Calculated properties

r2SCAN+rVV10 predicts that the reaction O-H* + Ru(dmbd)(CO)3 → O-Ru(CO)3(dmbd·H)* (Ru(dmbd)(CO)3 = tricarbonyl(2,3-dimethylbutadiene)ruthenium) on hydroxylated monoclinic HfO₂(1̄11) slab with a terminal OH density of 2.3 nm⁻² and a bridging OH density of 2.3 nm⁻² (1.31 nm² periodic slab model) has a H–C separation at the saddle point for the bond that forms of 1.15 Å, a Ru–O separation at the saddle point for the bond that forms of 3.03 Å, a dTS(O–H) of the bond cleaved in the reaction of 1.89 Å and a lower limit of the transition-state imaginary frequency of 54 cm-1.